First-principles data

Task: estimate the r2SCAN result for ordered Zr₀.₂Ti₀.₈Ir (space group P4/mmm, #123).
Answer: R at λ = 450 nm 54 %, R at λ = 550 nm 57 %, R at λ = 633 nm 54 % and R at λ = 650 nm 53 %

Task: estimate the r2SCAN result for LaPr2NdN4 (space group P2/m).
Answer: conduction-band effective mass 0.14 mₑ

Task: estimate the r2SCAN result for CaAu₂Al (space group R3̄m, #166).
Answer: average Bader charge of Ca 1.47 e, average Bader charge of Au -1.58 e and average Bader charge of Al 1.69 e

Q: What does r2SCAN+rVV10 give for Ba2AuO2Br (space group R-3m)?
A: The distance between the nearest gold and oxygen atoms is 2.00 Å, the distance between the nearest barium and oxygen atoms is 2.56 Å and the distance between the nearest barium and bromine atoms is 3.43 Å.